Calculated properties

GaNiRuZr in F-43m | BEEF-vdW | lowest ω_opt(Γ) (< 0 if imaginary) 156.9 cm⁻¹
Pb2SeTe in Pmm2 | hybrid DFT (HSE06) | volume 32.6 Å³ per atom
dihafnium silicide in I4/mcm, (001) biaxial strain, ε = +2.4% | hybrid DFT (HSE06) | lowest ω_opt(Γ) (< 0 if imaginary) 100.5 cm⁻¹
MoZrGe2Sb2 in P4mm | DFT-PBEsol | bulk modulus 127 GPa
KMgCuSe2 in P2/c, at 2 GPa | DFT-PBEsol | static ε_r 11.5
TiZrC2 in Pmmn | hybrid DFT (HSE06) | bulk modulus 251 GPa
Pt2CuGa2 in P-3m1 | HISS | density of electronic states g(E) within roughly 0.2 eV on either side of the Fermi level 0.317 states/eV per atom
Ge2TiNbO6 in R3 | r2SCAN+rVV10 | density of electronic states g(E) within roughly 0.2 eV on either side of the Fermi level 0.469 states/eV per atom